Mo3Fe2C in P4_132 / GGA-PBE / magnetization M: 0.67 Bohr magnetons per atom
SnGe3Si8 in P3m1, -2.4% biaxial strain in the (0001) plane / GGA-PBEsol / volume per atom: 21.0 Å³ per atom
MgZnGe2O6 in R3 / GGA-PBEsol (remark: without LO-TO splitting) / ω_max(Γ): 680 1/cm
Al8C3Si3 in Cm / GGA-PBEsol / mean density of states in a window of roughly ±0.4 eV centred on E_F: 0.202 states/eV per atom
Cr2Sb3Nb3O14 in R-3m / r²SCAN / magnetization M: 0.27 Bohr magnetons per atom
Au3PdSn4 in P2/m, +2% uniaxial strain along [100] / GGA-PBE / d_max from Au to its first coordination shell: 2.973 Å / average Poisson strain: -0.665 %
InGa2AlO6 in Cm / GGA-PBE / enthalpy of formation: -2.04 eV per atom
La2Au4AgPb in R-3m, on the lattice of La2Au4AgGa / GGA-PBE / mean density of states in a window of roughly ±0.2 eV centred on E_F: 0.462 states/eV per atom